Calculated properties

Q: What does r²SCAN on r²SCAN+rVV10 geometries give for a surface Ti atom (bonded to 8 Si, and to N of the adsorbate; level with the adsorbate-free surface's top heavy atom) beside intact adsorbed NH3 on bare C54-TiSi2(001) (coverage 0.64 per nm²) (remark: the thin slab distorts; the surface is metastable, as it has a lower form)?
A: The Bader charge of Ti (ground state) is 1.33 e and the Bader charge of Ti (with the core hole, counting its charge) is 0.93 e.

Q: What does DFT-r2SCAN give for F on the O site in tetragonal TiSrO3 (charge +1, on the O site with 2 Ti at 1.96 Å and 4 Sr at 2.67 to 2.85 Å, atom: Ti with 5 O at 1.81 to 1.98 Å and 1 F at 2.11 Å, 2.1 Å from the defect)?
A: The Bader charge of Ti (ground state) is 2.27 e and the change in the Bader charge of Ti (from the perfect crystal) is -0.02 e.

Q: What does r²SCAN on r²SCAN+rVV10 geometries give for a surface Ti atom (bonded to 5 N, and to N of the adsorbate; level with the adsorbate-free surface's top heavy atom; one of 2 alike) beside intact adsorbed Zr(NMe2)4 on pristine TiN(100) (at a coverage of 0.86/nm²)?
A: The Bader charge of Ti (ground state) is 1.86 e, the Bader charge of Ti (with the core hole, counting its charge) is 1.48 e and the range of the initial-state Ti 2p3/2 shifts over the like atoms (highest less lowest) is 0.05 eV.

Q: What does r²SCAN on r²SCAN+rVV10 geometries give for a Ti atom (bonded to 4 Cl, and to 3 O of the surface) of intact adsorbed TiCl4 on clean α-Al2O3(0001) surface (at a coverage of 0.73/nm²) (remark: partly dissociated, with a bond stretched by over 18%; less sure, as electrons probably drifted into a level that the hole pulls down)?
A: The Bader charge of Ti (with the core hole, counting its charge) is 1.85 e and the adsorbate's gain of Bader electrons with the core hole (which overstates the charge transfer) is 0.70.